Computed values

When tantalum phosphide (TaP) in P-6m2 is calculated with r²SCAN+SOC, the average volume per atom is 15.8 A^3/atom.
We ran DFT (PBEsol) on cubic rubidium hexabromostannate (biaxial ε_∥ = +1.5%, (110) plane) (remark: without LO-TO splitting) and found that its maximum zone-center phonon frequency (no LO-TO splitting) is 211 cm^-1.
When Hf2TiVO8 in Pm (+2.25% biaxial strain in the (010) plane, other dimensions held) is calculated with DFT (PBEsol), the avg. NN distance r_NN is 1.892 Å, the shortest bond length from Hf to its first coordination sphere is 1.936 Å and the first-shell Hf bond distance (max.) is 2.191 Å.
When magnesium bromide (MgBr2) in R-3m (cell parameters taken from MgCl2) is calculated with PET-MAD-S 1.6+D3(BJ) (machine-learned potential), the C44 is 21.14 GPa and the Poisson's ratio (Voigt–Reuss–Hill average) is 0.299.